According to HSE06+rVV10 on r2SCAN+rVV10 geometries, one Cr atom on free-standing monolayer GaSe with one Se vacancy in the upper face (where it lands from above, in a periodic sheet of 63 atoms) has an ε_HOMO relative to E_vac on the atom's side of -5.22 eV and an absolute LUMO level on the vacuum scale, atom side of -3.81 eV. At the r2SCAN+rVV10 level, a full inhibitor layer of (dimethylamino)trimethylsilane (bound by SiMe3(NMe2) → SiC5H14N* + ½ H2) on clean copper (111) surface (2.7 molecules per nm² in a 1.48 nm² surface cell) (remark: the full layer is unfavourable at 200 °C and 100 Pa; the full layer's count is a toss-up; this layer may not form) shows an average carbon–copper distance for the bonds that attach the adsorbate to the surface of 2.17 Å, an average nitrogen–copper distance for the bonds that attach the adsorbate to the surface of 2.19 Å, a mean fragment charge (Bader) for the largest adsorbed piece of a molecule of -0.25 e and a dipole moment change per cell with respect to the uninhibited surface (positive end outward = positive) of 1.52 e Å. At the r2SCAN level, an O atom (bonded to 1 In, 2 Ga and 1 Zn; 2.98 Å from the defect) at an O vacancy holding one H (charge -1; as H on metal; the missing O was bonded to 2 In and 1 Ga; nearest metals In at 1.8 Å, Ga at 2.1 Å, In at 2.4 Å, In at 3.5 Å and Ga at 3.5 Å) in melt-quenched amorphous InGaZnO4 (quench rate 270 K/ps) (remark: not checked against measurements; a learned potential made the glass; it may ionize in a larger cell; metals trap two of the electrons, and in HSE06 such forms are almost never as stable as charge +1; without the cell's charged background, about 0.2 eV higher per unit of positive charge; with the core hole its sign may differ) shows an initial-state O 1s core-level binding energy shift relative to the O average in the defect-free film of 0.03 eV and an initial-state ΔBE(O 1s) vs. the same atom without the defect of -0.11 eV. According to r2SCAN+rVV10, the reaction Hf(NEtMe)4 → C12H31HfN4* + H* (by C-H scission, with further changes of bonds; Hf(NEtMe)4 = tetrakis(ethylmethylamido)hafnium) on bare C54-phase TiSi2(001) (cell footprint 1.57 nm²) (remark: not checked against measurements; other bonds change too; the slab has a lower form) has a ΔE, separated reactants → adsorbed products of -2.40 eV.